First-principles data

Compound & Symmetry & System & Theory & Remark & Result \\
\hline
Hf2Nb2CN2 & Imm2, orthorhombic & - & HSE & - & DOS within ~0.2 eV of E_F 0.251 states/eV per atom \\
NbMo3S6Se2 & Pm, monoclinic & substitutional Sb impurity at the Se site (SbSe) (next to 1 Mo and 2 Nb), 1 in 4 & rVV10 & - & ΔE_sub 1.65 eV \\
Ca3Lu4O9 & R3, rhombohedral & neutral Lu vacancy defect (VLu) (site 1 of 4), 32-atom cell & r²SCAN & - & cell spin magnetic moment 3 μB; largest atomic spin magnetic moment 0.475 μB \\
Ti2MoAl & P4/mmm, tetragonal & neutral Mo vacancy defect (VMo), 32-atom cell, from the pure elements & MACE-MPA-0 (machine-learned potential) & - & defect formation energy 2.49 eV \\
L12 titanium trialuminide & - & substitutional Zr impurity at the Ti site (ZrTi), 1 in 8 & HSE & - & DOS within ~0.4 eV of E_F 0.433 states/eV per atom \\
Hf3Co2Ni4Si6 & C2/m & neutral Si vacancy (site 1 of 3), 45-atom cell, from the pure elements & GGA-PBEsol & - & defect formation energy 2.96 eV \\
WNi2 & P6/mmm, hexagonal & - & r²SCAN & - & minimum optical phonon frequency ω_min at the Γ point (imaginary modes negative) 98.28 cm-1 \\
HfSeTe & F-43m, cubic & (100) slab, 9.7 Å film & MACE-MPA-0 (machine-learned potential) & doubtful: the cell's symmetry or starting geometry may have kept it from a lower structure & γ_surf 0.57 J m⁻² \\
ScAuAgGa & F-43m, cubic & (110) slab, 9.2 Å film & r²SCAN & - & DOS within ~0.2 eV of E_F 0.466 states/eV per atom \\
TaMo2S6 & Cm & - & GGA-PBEsol & doubtful: it includes the strain energy of another functional's geometry & ΔE_f -1.03 eV per atom \\
Ti6C5 & C2/m, monoclinic & (110) slab, 4.4 Å film & GGA-PBEsol & - & vacuum work function 2.84 eV \\
silver thioarsenate & Pmn2_1, orthorhombic & substitutional Na impurity at the Ag site (NaAg) (site 2 of 2), 1 in 12 & GGA-PBEsol & doubtful & calculated max. energy gap near E_F 0.809 eV \\
hexagonal tungsten disilicide & - & substitutional Cu impurity at the Si site (CuSi), 1 in 18 & WC & doubtful: it includes the strain energy of another functional's geometry & ΔE_sub 0.03 eV \\
ordered W0.75Mo0.25 & C2/m, monoclinic & neutral Mo vacancy defect (VMo), 32-atom cell, Mo-rich & GGA-PBEsol & - & defect formation energy 3.28 eV \\
Hf2ZrTiS8 & P3m1, trigonal & neutral S vacancy defect (VS) (site 6 of 8), 36-atom cell, from the pure elements & r2SCAN+D3(BJ)-ATM & - & defect formation energy 1.78 eV \\
Ba4MnCuSi6 & Fmm2, orthorhombic & - & MS1 & not the ground state; doubtful: it includes the strain energy of another functional's geometry & ΔE_f -0.32 eV per atom \\
MnAu9Ag2 & P4/mmm, tetragonal & neutral Au-on-Ag antisite defect (AuAg), 24-atom cell, from the pure elements & DFT-LDA & not the ground state; doubtful: it includes the strain energy of another functional's geometry & defect formation energy 0.12 eV \\
Ge2BiSb3Te8 & Cm, monoclinic & substitutional Sn impurity at the Sb site (SnSb) (site 2 of 3), 1 in 9 & N12 & - & calculated max. energy gap near E_F 0.267 eV; calculated HOMO-LUMO gap 0.000 eV \\
Hf3TiS3Se5 & Pm & sheet, 1 layer & r2SCAN+D3(BJ) & - & average distance from each atom to its closest neighbor 2.552 angstrom; out-of-plane distance between the outermost atoms 3.315 angstrom; lattice parameter along the a axis 3.670 angstrom; b-axis length 12.67 angstrom \\
Cs3Cl2Br & P-3m1, trigonal & substitutional S impurity at the Br site (SBr), 1 in 4 & r²SCAN & - & cell spin magnetic moment 1 μB \\
LaPSe & Pnma, orthorhombic & - & HSE & - & calculated max. energy gap near E_F 0.411 eV; calculated HOMO-LUMO gap 0.411 eV \\
ordered In0.5Ga0.5P & P3m1, trigonal & neutral P vacancy defect (VP) (next to 3 Ga and 1 In), 36-atom cell & PBE0 & - & largest atomic spin magnetic moment 0.059 μB \\
TiNbGe & P-62m, hexagonal & - & GGA-PBEsol & - & ΔE_f -0.63 eV per atom \\
FeSi-type ruthenium monosilicide & P2_13, cubic & substitutional Nb impurity at the Ru site (NbRu), 1 in 16 & r2SCAN+rVV10 & - & ΔE_sub 1.05 eV \\
Zr2VTe4 & C2/m, monoclinic & (001) slab, 12.1 Å film & GGA-PBEsol & - & γ_surf 1.12 J m⁻² \\
Hf3Rh2PdAl3 & P31m, trigonal & neutral Hf-on-Al antisite defect (HfAl), 27-atom cell & r²SCAN & - & mean outward relaxation of the nearest neighbours around the defect 0.097 angstrom; largest displacement of a host atom 0.299 angstrom \\
Hf2NiZnN & P4/nmm, tetragonal & (100) slab, 8.5 Å film & r²SCAN & - & DOS within ~0.2 eV of E_F 0.361 states/eV per atom \\
V5RuGa2 & P-4m2, tetragonal & neutral Ga-on-vanadium antisite defect (Ga_V) (site 1 of 2), 32-atom cell, from the pure elements & GGA-PBEsol & - & defect formation energy 0.31 eV \\
Hf2TiSiC4 & P3m1, trigonal & substitutional vanadium impurity at the Ti site, 1 in 4 & DFT-LDA & doubtful & cell spin magnetic moment 0.060 μB; largest atomic spin magnetic moment 0.006 μB \\
Mg2HfO4 & C2/m, monoclinic & (100) slab, 10.6 Å film & GGA-PBEsol & - & ionization potential 6.34 eV \\
CeRuSn & C2/m, monoclinic & (010) slab, 4.8 Å film & HSE & doubtful: it includes the strain energy of another functional's geometry & γ_surf 1.16 J m⁻² \\
Ag4Cu2AsPSe8 & C2, monoclinic & - & GGA-PBEsol & - & ΔE_f -0.07 eV per atom \\